Calculated properties

RuAl(110) on Zr-ended Zr2SnC(0001) (211 MAX structure)
functional: r2SCAN+rVV10
reversible work per unit area to separate the interface into two free surfaces: 4.52 J/m2
work of adhesion W_ad (at most 2γ_metal): 4.52 J/m2
Young's contact angle: 47.6 degrees
interfacial spacing d: 2.45 Å

Fm3̄m Ag(111)/P6₃/mmc Ti₂AlC(0001) interface
functional: r2SCAN+rVV10
work per unit area to separate the interface into two free surfaces: 3.29 J/m2
shortest interatomic distance across the interface: 2.62 Å
contact potential: -0.363 eV

Fm3̄m Ag(110)/Ibam Ti₆Ge₅(011) interface
functional: r2SCAN+rVV10
work per unit area to separate the interface into two free surfaces: 2.36 J/m2
shortest interatomic distance across the interface: 2.60 Å
contact potential: 0.391 eV

I4mm BaSrTi₂O₆(100) [perovskite (110)]/I4̄2d CuGaSe₂(110) interface
functional: r2SCAN+rVV10
work per unit area to separate the interface into two free surfaces: 0.571 J/m2
shortest interatomic distance across the interface: 1.88 Å
interfacial dipole: -1.33 eV

Im3̄m V(100)/I4/mmm Hf₃Te₂(001) interface
functional: r2SCAN+rVV10
work per unit area to separate the interface into two free surfaces: 1.49 J/m2
shortest interatomic distance across the interface: 2.62 Å
contact potential: -0.0655 eV

Cd(0001)/Ti-terminated Ti₃SiC₂(0001) (312 MAX structure) interface
functional: r2SCAN+rVV10
reversible work per unit area to separate the interface into two free surfaces: 3.06 J/m2
work of adhesion W_ad (at most 2γ_metal): 0.919 J/m2
Young's contact angle: 0 degrees
interfacial spacing d: 2.42 Å

R3̄m Ge₄As₂Te₇(0001)/R3̄m Bi₂Te₂Se(0001) interface, lattice match 2
functional: r2SCAN+rVV10
work per unit area to separate the interface into two free surfaces: 0.246 J/m2
shortest interatomic distance across the interface: 3.64 Å

Pmmn RuB2(110) on P63/mmc Ti2AlC(0001)
functional: r2SCAN+rVV10
work per unit area to separate the interface into two free surfaces: 5.50 J/m2
shortest interatomic distance across the interface: 2.24 Å
contact potential: 0.648 eV

P4̄m2 Ga₂AsP(100) [zincblende (110)]/Fm3̄m PbS(100) interface
functional: r2SCAN+rVV10
work per unit area to separate the interface into two free surfaces: 0.457 J/m2
shortest interatomic distance across the interface: 2.35 Å
interfacial dipole: 1.03 eV

P4/mbm V₃B₂(201)/I4̄2d AgInS₂(110) interface
functional: r2SCAN+rVV10
remark: this method failed a lab check: work of separation
work per unit area to separate the interface into two free surfaces: 2.42 J/m2

Pna21 ZnSiN2(100) on Fm-3m SrO(100), fit 2
functional: r2SCAN+rVV10
work per unit area to separate the interface into two free surfaces: 1.64 J/m2
shortest interatomic distance across the interface: 1.65 Å
interfacial dipole: 2.82 eV

P2₁3 CoSi(100)/Pm3̄n W(100) interface
functional: r2SCAN+rVV10
work per unit area to separate the interface into two free surfaces: 4.72 J/m2
shortest interatomic distance across the interface: 2.34 Å
contact potential: -0.501 eV

Fm-3m LaBi(100) on Fm-3m Cu(100)
functional: r2SCAN+rVV10
work per unit area to separate the interface into two free surfaces: 1.65 J/m2
shortest interatomic distance across the interface: 2.65 Å
contact potential: -0.818 eV

Fddd TiGe2(111) on Pm-3m YMg(100)
functional: r2SCAN+rVV10
work per unit area to separate the interface into two free surfaces: 3.12 J/m2
shortest interatomic distance across the interface: 2.70 Å
contact potential: 1.41 eV

R-3m GeSb2Te4(0001) on R-3m MgAl2Se4(0001)
functional: r2SCAN+rVV10
work per unit area to separate the interface into two free surfaces: 0.200 J/m2
shortest interatomic distance across the interface: 3.71 Å
interfacial dipole: 0.0975 eV

P3̄m1 SrMg₂Sb₂(0001)/R3m Sb₂TeSe₂(0001) interface
functional: r2SCAN+rVV10
work per unit area to separate the interface into two free surfaces: 0.386 J/m2
shortest interatomic distance across the interface: 3.10 Å

P4/nmm ZrS(001) on P21/c NdS2(100)
functional: r2SCAN+rVV10
remark: this method failed a lab check: work of separation
work per unit area to separate the interface into two free surfaces: 0.607 J/m2

P6₃/mmc TiSe(101̄0)/I4̄2d AgAlSe₂(110) interface
functional: r2SCAN+rVV10
remark: this method failed a lab check: work of separation
work per unit area to separate the interface into two free surfaces: 0.828 J/m2

P4/mbm Hf₃Si₂(110)/Cmc2₁ BaZnF₄(010) interface
functional: r2SCAN+rVV10
remark: this method failed a lab check: work of separation
work per unit area to separate the interface into two free surfaces: 1.33 J/m2

F4̄3m SiC(110)/Ama2 Sr₂GeSe₄(100) interface
functional: r2SCAN+rVV10
work per unit area to separate the interface into two free surfaces: 0.774 J/m2
shortest interatomic distance across the interface: 2.32 Å
interfacial dipole: 1.71 eV

Im3̄m Ta(110)/F4̄3m ZnSe(110) interface
functional: r2SCAN+rVV10
remark: this method failed a lab check: work of separation
work per unit area to separate the interface into two free surfaces: 2.25 J/m2

F4̄3m AlP(110)/P2₁/m Bi₂In₄S₉(001) interface, lattice match 2
functional: r2SCAN+rVV10
work per unit area to separate the interface into two free surfaces: 1.27 J/m2
shortest interatomic distance across the interface: 2.26 Å
interfacial dipole: 0.139 eV

Pm3̄m ScPt₃(100)/P4/nmm BiOI(001) interface
functional: r2SCAN+rVV10
remark: this method failed a lab check: work of separation
work per unit area to separate the interface into two free surfaces: 0.891 J/m2

R3̄m Sb₂Te₂Se(0001)/Pbca HfO₂(010) interface
functional: r2SCAN+rVV10
work per unit area to separate the interface into two free surfaces: 0.410 J/m2
shortest interatomic distance across the interface: 2.90 Å
interfacial dipole: -0.620 eV